Simulation summary

Formula, Symmetry, System, Theory, Remark, Absolute Seebeck coefficient S(T = 300 K) at doping level N = 1e+18 cm⁻³ [uV/K], Absolute Seebeck coefficient S(T = 300 K) at doping level N = 1e+19 cm⁻³ [uV/K], Absolute Seebeck coefficient S(T = 300 K) at doping level N = 1e+20 cm⁻³ [uV/K], Absolute Seebeck coefficient S(T = 300 K) at doping level N = 1e+21 cm⁻³ [uV/K]
Ag2MgSnSe4, I-4, free holes, r2SCAN+SOC, "The undoped crystal's own electrons and holes change the coefficient by 10 μV/K or more up to 10¹⁹ per cm³ at 900 K, and the second set's often at heavier doping and lower temperature too. Those values hang on the gap, and on giving electrons and holes the same relaxation time. r2SCAN usually makes a gap too narrow. HSE06 gives these bands a gap of 1.27 eV", 471, 284, 144, 64